Within rSCAN, Ir2BiSbSe2 [P21] (remark: doubtful: it includes the strain energy of another functional's geometry) is found to have an energy of mixing from IrBiSe and IrSbSe in the P213 structure of 5.242 meV/atom.